First-principles data

formula; space group; theory; remark; result
hafnium tantalum molybdenum carbide Hf2Ta3MoC6; Cm, #8; MACE-MPA-0 (machine-learned potential); -; formation energy per atom -0.7 eV per atom
SiC; P-6m2, #187; r2SCAN; doubtful: it includes the strain energy of another functional's geometry; energy relative to the R3m phase 1479 meV per atom
intermetallic TaCo2Ni; Pmm2, #25; PET-OMat-S (machine-learned potential); -; bulk modulus B0 188 GPa
In4P2AsSb; Cm, #8; r2SCAN; -; lowest optical phonon frequency at Γ (imaginary shown as negative) 40.48 cm⁻¹